We ran TM on MgCd4S2Se3 (No. 44) and found that its hole mass (harmonic mean over directions) is 0.343 m_e.